Calculated properties

HCOOH adsorbed on aminated monoclinic HfO2(001), with 3.8 bridging NH2 and 3.8 bridging OH per nm², coverage 0.95 per nm², intact | r²SCAN+rVV10 (remark: not checked against measurements; the surface is metastable, as it has a lower form; at best metastable, as a reacted form is lower in r2SCAN+rVV10) | adsorption energy, defined as E(adsorbate/surface) − E(surface) − E(free adsorbate): -1.01 eV
isolated slab with 6 metal-atom layers built from bulk P21/c Hf0.5Zr0.5O2 in the (001) orientation, Hf and Zr planes in alternation, 2×1 cell, bare slab, 1 Ca substituted for Hf and 1 O vacancy per 53 Å² cell, dopants in the next-to-surface cation layer of the pre-doping lower-vacuum-level face | PBEsol on r²SCAN+rVV10 geometries (remark: not checked against measurements) | ΔE_sol per Ca, B1 CaO → m-HfO2: 0.473 eV per Ca | Δ(ΔE_vac) on doping (higher minus lower vacuum-level face of the undoped film): -0.49 eV
the gas-phase ligand exchange Ni(dmap)2 + Si2H6 → NiH(dmap) + CH3N(CH3)CH2CH(CH3)OSiH2SiH3, dmap: 1-dimethylamino-2-propoxide | PBE0-D3(BJ)//ωB97X-D3(BJ) (remark: not checked against measurements) | ΔH of reaction at 298 K: 75.0 kJ mol⁻¹
underdense amorphous InGaZnO4 of density 5.24 g/cm³, O atom (bonded to 1 In, 1 Ga and 2 Zn; to 2 In, 1 Ga and 1 Zn without the defect; 3.13 Å from the defect) at an O vacancy (charge +2; the missing O was bonded to 1 In, 1 Ga and 1 Zn; nearest metals Zn at 1.8 Å, In at 2.3 Å, Ga at 2.5 Å, Ga at 3.5 Å and In at 4.0 Å) | LAK on r²SCAN geometries (remark: such values missed their lab check; a learned potential made the glass; includes a lasting rearrangement of the glass) | C_Q(¹⁷O): -2.56 MHz